Crystal  Symmetry  Case  Functional  Remark  Resistivity at 300 K [μΩ cm]
CaAg5Ga  I-4m2, #119  -  DFT (PBEsol)  -  18.1
TaRuAl  Cmcm, #63  -  DFT (PBEsol)  -  41.1
HfWGa  Imma, #74  -  DFT (r2SCAN)  -  30.0
CaZnGeH  P4/nmm, #129  at the lattice parameters of CaNiGeH  DFT (PBEsol)  -  14.3
RuCu3  Pmmm, #47  -  DFT (PBEsol)  -  12.3
W3TiSi8  P4/mmm, #123  -  DFT (PBEsol)  -  19.4
TiWCu2Ge4  P4mm, #99  -  DFT (PBEsol)  doubtful  118.2
BaPd2Au  R-3m, #166  -  DFT (PBEsol)  -  9.3